Calculated properties

rhombohedral LaAlO3 [R-3c], titanium-on-aluminum substitution (Ti_{Al}), in its lowest form at each charge by DD-r²SCAN (remark: rough, as the host's stress is far from linear; not checked against measurements) → lowest principal value of the force dipole tensor at defect charge q = +1, Fermi level at the top of the valence band (positive when it dilates the crystal) 6.8 eV, intermediate principal component of the defect elastic dipole in charge state +1, Fermi energy at the valence-band maximum, positive for a defect that expands the host 7.5 eV, largest principal value of the elastic dipole tensor in charge state +1 with the Fermi level at the VBM (positive for lattice expansion) 7.5 eV